First-principles data

* Li2VO2 in P-3m1: HSE06 energy of formation -2.13 eV per atom
* Rb₂Ni₂F₉ in Cm: r2SCAN+U energy of formation -2.12 eV per atom
* Na₂LaBiS₄ in I4̄m2: r2SCAN+rVV10 energy of formation -1.51 eV per atom
* CsFeSiO₄ in Cc: r²SCAN energy of formation -2.38 eV per atom
* La2Co3Ge5 in Ibam: GGA-PBE energy of formation -0.58 eV per atom
* Cs₃YF₆ in P2₁/c: r²SCAN energy of formation -3.57 eV per atom
* CsPb₂ScO₆ in P3̄1m: r2SCAN+rVV10 energy of formation -1.81 eV per atom
* Ag₇O₄ in R3̄m: r²SCAN energy of formation -0.06 eV per atom
* CaGd₂CBr₃ in I4₁22: r2SCAN+rVV10 energy of formation -1.53 eV per atom
* ditantalum silicide in P4/nmm: r²SCAN energy of formation -0.42 eV per atom [experiment: Ta2Si (I4/mcm): formation enthalpy = -125.6 kJ/mol (298 K)]
* silver(I) selenide in P42₁2: r2SCAN+D4 energy of formation -0.10 eV per atom [experiment: Ag2Se (P212121): formation enthalpy = -9 kcal/mol (298 K)]
* Cs₂CeAt₆ in I4/m: r2SCAN+rVV10 energy of formation -1.35 eV per atom
* cesium chromium trichloride in C2/c: r2SCAN+U energy of formation -1.78 eV per atom
* Ca(OH)2 in Pca21: r2SCAN+D3 energy of formation -2.02 eV per atom [experiment: Ca(OH)2 (P-3m1): formation enthalpy = -986.09 kJ/mol (single crystal, 298.15 K, solution calorimetry)]
* NaAlSi in F4̄3m: r²SCAN energy of formation 0.03 eV per atom
* Sr₂GdInS₄ in I4/mmm: GGA-PBE energy of formation -1.74 eV per atom
* tritellurium dichloride in P2₁/c: r2SCAN+rVV10 energy of formation -0.36 eV per atom [experiment: formation enthalpy = -154.14 kJ/mol (298.15 K, e.m.f.)]
* AgB₆S₃ in R3̄: GGA-PBE energy of formation -0.17 eV per atom
* Mg₃Fe₉Cr₄O₂₄ in P1: r²SCAN energy of formation -1.99 eV per atom
* LiMnAs in P4/nmm: r2SCAN+rVV10 energy of formation -0.70 eV per atom
* Pb₂CdF₆ in P6̄2m: PBE0 energy of formation -2.33 eV per atom
* Y₅CdAs₄ in I4/m: r²SCAN energy of formation -1.40 eV per atom
* GdZnAsO in P4/nmm: r²SCAN energy of formation -2.00 eV per atom
* La6NiBr10 in P-1: r2SCAN+rVV10 energy of formation -1.85 eV per atom
* C14 Laves phase TaCo₂: r²SCAN energy of formation -0.10 eV per atom
* Ti₂VO₆ in I4₁/amd: r2SCAN+U energy of formation -2.99 eV per atom
* CaPt(BO₃)₂ in R3̄: r2SCAN+rVV10 energy of formation -2.27 eV per atom
* Zr₂CCl₂ in P3̄m1: r2SCAN+rVV10 energy of formation -1.79 eV per atom
* NiMnFe₂O₆ in R3: GGA-PBE energy of formation -1.27 eV per atom
* Sm₂MnMoO₆ in P2₁/c: r2SCAN+U energy of formation -2.96 eV per atom
* MgAlSiN3 in P21: HSE06 energy of formation -1.34 eV per atom
* Ca₃AsN in Pnma: r²SCAN energy of formation -1.30 eV per atom